Computed values

[r2SCAN+SOC] AsNb3Te3 in #176, I on the Te site (I_Te), on 1 of 18 sublattice sites (remark: doubtful: it includes the strain energy of another functional's geometry): substitution energy = 0.46 eV
[r2SCAN+SOC] AgCaLaMg in #99, In on the Mg site (In_Mg), on 1 of 8 sublattice sites (remark: doubtful: it includes the strain energy of another functional's geometry): substitution energy = -1.11 eV
[OFR2] MgPdPtZr in #216, Cu on the Mg site (Cu_Mg), on 1 of 8 sublattice sites (remark: doubtful: it includes the strain energy of another functional's geometry): substitution energy = 0.93 eV
[PBEsol] wurtz-stannite Ag2CdGeS4, Si on the Ge site (Si_Ge), on 1 of 4 sublattice sites: substitution energy = -0.95 eV
[vdW-DF-C09] Y6RhZn in C2/m, Ga substituting for Zn, 1 in 4 (remark: doubtful: it includes the strain energy of another functional's geometry): substitution energy = -0.47 eV
[r2SCAN] Al2LaPd4Y in #187, Ga on the Al site (Ga_Al), on 1 of 8 sublattice sites: substitution energy = 0.15 eV
[r2SCAN+SOC] AlRh4TiZn2 in #123, vanadium on the Ti site, on 1 of 4 sublattice sites: substitution energy = 1.25 eV
[r2SCAN+D3(BJ)] monoclinic CaGe2O5, Ta on the Ge site (Ta_Ge) (6-fold site), on 1 of 8 sublattice sites: substitution energy = -2.43 eV
[PBEsol] NiAs-type SeTi, vanadium on the Ti site, on 1 of 18 sublattice sites: substitution energy = 1.29 eV
[PBEsol] Li4SSe in #123, P on the S site (P_S), on 1 of 4 sublattice sites: substitution energy = 3.36 eV
[PBEsol] TlHgAsS3 in Cmce, Au substituting for Hg, 1 in 4 (remark: doubtful): substitution energy = 0.93 eV
[vdW-DF-cx] AuPtRhTi in #119, Ga on the Au site (Ga_Au), on 1 of 8 sublattice sites (remark: doubtful: it includes the strain energy of another functional's geometry): substitution energy = -1.44 eV
[MACE-MPA-0 (machine-learned potential)] Ga4Al4PAs7 in R3, Ge substituting for Al (site 2 of 2), 1 in 8: substitution energy = 0.65 eV
[SCAN+rVV10] Hf3Mo2N6Nb in #146, Zr on the Hf site (Zr_Hf) (site 3 of 3), on 1 of 12 sublattice sites (remark: doubtful: it includes the strain energy of another functional's geometry): substitution energy = 0.09 eV
[LDA] S6Se4Sn5 in #8, Ga on the Sn site (Ga_Sn) (next to 6 S), on 1 of 10 sublattice sites: substitution energy = 0.28 eV
[HSE06] Mg3O7Zn4 in #44, Ca on the Mg site (Ca_Mg) (site 2 of 2), on 1 of 6 sublattice sites (remark: doubtful: it includes the strain energy of another functional's geometry): substitution energy = 0.10 eV
[HSE06] AuNb2Pt9 in #123, Ta on the Nb site (Ta_Nb), on 1 of 8 sublattice sites (remark: doubtful: it includes the strain energy of another functional's geometry): substitution energy = -0.34 eV
[PET-OMat-S (machine-learned potential)] CaMg4Rh in #51, Ag on the Mg site (Ag_Mg) (6-fold site), on 1 of 16 sublattice sites: substitution energy = 0.06 eV
[PBEsol] As3In5N2 in #8, S on the N site (S_N), on 1 of 6 sublattice sites: substitution energy = -1.54 eV
[r2SCAN] AlBIn2P4 in #38, Ga on the Al site (Ga_Al), on 1 of 4 sublattice sites: substitution energy = 0.47 eV
[LDA] Ge4SSe3 in #7, Cl on the Se site (Cl_Se) (site 2 of 3), on 1 of 12 sublattice sites (remark: doubtful: it includes the strain energy of another functional's geometry): substitution energy = -0.41 eV
[HSE06] La3GaO in Pm-3m, Cl substituting for O, 1 in 8 (remark: doubtful: it includes the strain energy of another functional's geometry): substitution energy = 4.12 eV
[r2SCAN] 2H-S2Ta in #194, Mo on the Ta site (Mo_Ta), on 1 of 8 sublattice sites (remark: doubtful: it includes the strain energy of another functional's geometry): substitution energy = 0.66 eV
[HSE06] Au2Si2Y in #139, Sb on the Si site (Sb_Si), on 1 of 10 sublattice sites (remark: doubtful: it includes the strain energy of another functional's geometry): substitution energy = 0.78 eV